Simulation summary

At the r2SCAN level, the Re(Ni) defect in Ni2Al3 (P-3m1, No. 164) shows a Bader charge of Re of -4.57 e, a magnetic moment of Re of 0 μB, a relaxation volume of 9.7 Å³, a shortest Re-Al distance of 2.48 Å and a shortest Re-Ni distance of 2.74 Å.
At the r2SCAN on HSE06 geometries level, the Sn(C)-B(C) complex in cubic diamond (C) (charge 0, spin 1/2, about C3v symmetry, nucleus: Sn with 6 C at 1.89 to 2.56 Å and 1 B at 1.94 Å, part of the defect, 1.94 Å from the atom with the most spin) shows a net spin on the atom (in its Voronoi cell) of 0.149 electrons.